Calculated properties

- 0°-aligned H-MoTe₂ bilayer undergoing interlayer slip from AbA BcB to AbA CaC, in-plane lattice strained -4% along both axes, site letters run upward, cations lowercase and anions uppercase: optB86b-vdW (remark: not checked against measurements; sensitive to the choice of valence shells) energy of a shear domain wall (Frenkel-Kontorova model) 0.968 eV/nm, energy of a tensile domain wall (Frenkel-Kontorova model) 1.529 eV/nm, width of a tensile domain wall (Frenkel-Kontorova model) 6.42 nm
- 2L-SnSe₂ (antiparallel, AbC AcB → AbC BaC sliding), 1 GPa out-of-plane compression, bottom-to-top site notation, anions capitalized: rev-vdW-DF2 (remark: not checked against measurements; sensitive to the choice of valence shells) energy of a shear domain wall (Frenkel-Kontorova model) 0.970 eV/nm, energy of a tensile domain wall (Frenkel-Kontorova model) 1.571 eV/nm, width of a tensile domain wall (Frenkel-Kontorova model) 3.96 nm
- 2L-HfS₂ (antiparallel, AbC AcB → AbC BaC sliding), in-plane lattice strained +2% along both axes, site letters run upward, cations lowercase and anions uppercase: rev-vdW-DF2 (remark: not checked against measurements; sensitive to the choice of valence shells) energy of a shear domain wall (Frenkel-Kontorova model) 0.648 eV/nm, energy of a tensile domain wall (Frenkel-Kontorova model) 0.985 eV/nm, width of a tensile domain wall (Frenkel-Kontorova model) 7.11 nm
- parallel-aligned BN homobilayer undergoing in-plane interlayer translation from Ab Bc to Ab Ca registry, in-plane lattice strained -1% along both axes, site letters run upward, cations lowercase and anions uppercase: r2SCAN+rVV10 (remark: not checked against measurements) energy of a shear domain wall (Frenkel-Kontorova model) 0.747 eV/nm, energy of a tensile domain wall (Frenkel-Kontorova model) 1.211 eV/nm, width of a tensile domain wall (Frenkel-Kontorova model) 11.24 nm